Simulation summary

According to r2SCAN+rVV10, Mn substituting for Ti in TiSi2 [P3212] (1 in 9) has a N(E) within ~0.4 eV of E$_F$ of 0.361 states/eV per atom. According to DFT-HSE06, the (100) Ga$_2$AlNP$_2$ surface [No. 119] (7.3 Å film) has an E$_{surf}$ of 0.81 J/m2.